Calculated properties

GaEt3 adsorbed on bare rutile TiO2(110), molecularly adsorbed at 0.87 per nm² by r²SCAN+rVV10 (remark: not checked against measurements; depends on the slab's thickness; at best metastable, as a reacted form is lower in r2SCAN+rVV10) => adsorption energy (negative if bound) -1.37 eV
gaseous Si(vinyl)Cl2, name: dichloro(vinyl)silicon by binary-encounter-Bethe (BEB) theory on G0W0 levels//ωB97X-D3(BJ) (remark: not checked against measurements) => total electron-impact ionization cross section at 70 eV 15.1 Å², total electron-impact ionization cross section at 100 eV 14.4 Å², total electron-impact ionization cross section at 200 eV 11.0 Å², total electron-impact ionization cross section at 500 eV 6.26 Å², total electron-impact ionization cross section at 1000 eV 3.74 Å²
Si2Cl6 adsorbed at Ni/Si-terminated NiSi(111) with 1.9 nm⁻² of pre-adsorbed Me-amd, 1.54 nm² cell, Me-amd: N,N'-dimethylacetamidinate by RPBE//rev-vdW-DF2 (remark: the same calculation in rev-vdW-DF2 missed its lab check on clean surfaces; the search may have missed a lower arrangement of the layer) => adsorption energy (negative if bound) 0.61 eV
indium zinc oxide (amorphous, 5 In per 1 Zn), O atom (neighbours In at 2.15 Å (which has 6 O), In at 2.16 Å (5 O), In at 2.18 Å (6 O), In at 2.31 Å (5 O); 2.44 Å from the defect) at an O vacancy holding one H (charge +1; as H on metal; the missing O was bonded to 4 In; nearest metals In at 2.1 Å, In at 2.2 Å, In at 2.2 Å, In at 2.4 Å and In at 3.8 Å) by r2SCAN (remark: such values missed their lab check; a learned potential made the glass; includes a lasting rearrangement of the glass) => quadrupole coupling C_Q of ¹⁷O 2.30 MHz, field-gradient asymmetry η 0.33
Cu [Fm-3m], V-O pair (V on Cu's site and interstitial O), 108-site supercell, 1.76 Å apart, sharing 3 host neighbours, O beside 3 Cu by r2SCAN => change in the relaxation volume on pairing 1.7 Å³, largest displacement of a host atom 0.37 Å, Bader charge of V 1.22 e, shortest V-Cu distance 2.58 Å, displacement of V off the lattice site 0.02 Å, Bader charge of O -1.07 e
NiCl2(ads) → NiCl(ads) + Cl(ads) over Cl-precovered (7.5 per nm²) Al/Ni-terminated NiAl(110), in-plane cell area 0.94 nm² by harmonic transition-state theory on RPBE//rev-vdW-DF2 (remark: the saddle has no imaginary mode on a rigid slab; the layer rearranges into a higher form than its reference, and a lower one may exist) => log10 of the backward rate constant in s⁻¹ (300 °C, per site at unit coverages) 2.1, log10 of the reaction probability per collision from the gas (300 °C, if the layer doesn't block it) -2.0
indium gallium oxide (amorphous, 1 In per 1 Ga), O atom (bonded to 1 In and 2 Ga; 3.10 Å from the defect) at an O vacancy (charge +2; the missing O was bonded to 1 In and 2 Ga; nearest metals Ga at 1.9 Å, Ga at 2.1 Å, In at 2.4 Å, In at 3.4 Å and In at 3.6 Å) by r2SCAN (remark: such values missed their lab check; a learned potential made the glass) => quadrupole coupling C_Q of ¹⁷O 4.83 MHz, field-gradient asymmetry η 0.45
amorphous 2:1:3 indium-gallium-zinc oxide, O atom (bonded to 2 In, 1 Ga and 1 Zn; 2.75 Å from the defect) at interstitial H (charge -1; as H on metal; nearest metals In at 1.9 Å, In at 2.5 Å, In at 2.5 Å, Zn at 2.5 Å and Ga at 2.7 Å) by r2SCAN (remark: such values missed their lab check; a learned potential made the glass; usually not the lowest form at this charge) => quadrupole coupling C_Q of ¹⁷O 2.26 MHz, field-gradient asymmetry η 0.80
BN, N primary knock-on atom (PKA), hexagonal BN structure, bonded to 3 B, 192-atom cell at 0 K, at r2SCAN+rVV10's lattice, kicked about 3° off [-1010], 3° from pointing at a bonded neighbour, on a line that passes 0.1 Å from the B atom 1.4 Å ahead, one trajectory after a recoil of 88.7 eV by r²SCAN molecular dynamics => distance of the struck atom from its site (at 291.76 fs) 0.04 Å
bulk AlAs (F-43m) in which 3.12% of the aluminum sites are occupied by tin (impurity density 6.8×10²⁰ cm⁻³), periodic charge-neutral doping, pristine r2SCAN lattice constants, SOC not included by TASK on r²SCAN geometries (remark: not checked against measurements; one dopant per cell can't show mixed charge states; dopant states pin the Fermi level, so the carrier count is an estimate) => number of free electrons per dopant 0.14
(0001)-oriented PtSe2 surface [P-3m1, No. 164], 1T polytype, 21.2 Å slab relaxed in a 1×1 surface cell, cleaved between atomic planes 2.70 Å apart, Se-terminated on both sides, Pt atom 1.31 Å below the topmost atom by r²SCAN+rVV10 => outward displacement from the bulk site 0.01 Å, lateral displacement from the bulk site 0.00 Å, Bader charge 0.16 e, shortest Pt-Se distance 2.51 Å
amorphous 2:3:1 indium-gallium-zinc oxide, O atom (bonded to 2 In and 1 Ga; 2.68 Å from the defect) at an O vacancy holding two H (charge 0; as two H on metals; the missing O was bonded to 2 In and 2 Ga; nearest metals Ga at 2.2 Å, In at 2.3 Å, In at 2.4 Å, Ga at 2.5 Å and In at 3.4 Å) by r2SCAN (remark: such values missed their lab check; a learned potential made the glass) => quadrupole coupling C_Q of ¹⁷O 5.58 MHz, field-gradient asymmetry η 0.20
hexagonal La2O3 [P-3m1, No. 164], Y_La defect, charge +1, spin 1/2, about C1 symmetry, nucleus: O with 1 Y at 2.26 Å and 3 La at 2.38 to 2.52 Å, 2.96 Å from the atom with the most spin by DD-PBE0 on HSE06 geometries => isotropic ¹⁷O hyperfine coupling a -6.77 MHz, axial ¹⁷O hyperfine coupling b (A∥ = a + 2b) -9.91 MHz, quadrupole coupling eQVzz/h of ¹⁷O -1.57 MHz, net spin on the atom (in its Voronoi cell) 0.057 electrons
amorphous In-Ga-Zn oxide (In:Ga:Zn = 1:2:1), O atom (bonded to 2 Ga and 1 Zn; 2.64 Å from the defect) at an O vacancy holding two H (charge 0; as two H on metals; the missing O was bonded to 2 In, 1 Ga and 1 Zn; nearest metals Zn at 2.1 Å, In at 2.2 Å, Ga at 2.3 Å, In at 2.4 Å and In at 3.3 Å) by r2SCAN (remark: not checked against measurements; a learned potential made the glass; with the core hole its sign may differ) => initial-state O 1s binding-energy shift (relative to its element's mean in the defect-free film) -0.20 eV, initial-state O 1s binding-energy shift (relative to the same atom without the defect) -0.13 eV
HfSiO4 [I41/amd, No. 141], Co_Hf defect, M_tot = 5 μ_B at q = 0, M_tot = 4 μ_B at q = -1 by HSE06 => transition level above valence band (0/-1) 0.89 eV, transition level below conduction band (0/-1) 6.36 eV
initially clean amorphous InGaZnO4 with 7.7 O atoms per nm² replaced by S, surface area of 1.16 nm² per cell by r²SCAN+rVV10 (remark: a rebuilt layer, which a real surface needn't reach; from a provisional projection; one patch of a glass that a learned potential made; the slab may be too thin) => mean S-Zn ICOHP (added S bonded to 1 Ga and 2 Zn) -2.15 eV, mean S-Zn bond order ICOBI (added S bonded to 1 Ga and 2 Zn) 0.36, mean S-Ga ICOHP (added S bonded to 1 Ga and 2 Zn) -6.50 eV, mean S-Ga bond order ICOBI (added S bonded to 1 Ga and 2 Zn) 0.90